Simulation summary

formula; case; method; remark; average B nearest-neighbor distance [Å]; B displacement from the substitutional site [Å]; mean NN distance dNN of the replaced atom (undoped host) [Å]
B-doped GaP (F-43m, 7.7×10²⁰ cm⁻³, 3.12% of Ga sites substituted); ordered neutral dopants, r2SCAN lattice parameters of the pristine host, site symmetry -43m; r2SCAN; not checked against measurements; 2.081; 0.00; 2.361